DFT results

Zn8InGa3Mg4 (P-1) / r2SCAN+D3(BJ) / formation energy: 0.01 eV per atom
Nb-Mo compound Nb11Mo (Cmmm) / DFT-HSE06 (remark: doubtful: it includes the strain energy of another functional's geometry) / formation energy: -0.01 eV per atom
lead tin sulfide (PbSnS2) (P2_1/c) / DFT-r2SCAN (remark: doubtful: it includes the strain energy of another functional's geometry) / formation energy: -0.60 eV per atom
Co-Pd-Ni compound Co4Pd5Ni4 (I4/m) / PET-OMat-S (machine-learned potential) / formation energy: 0.04 eV per atom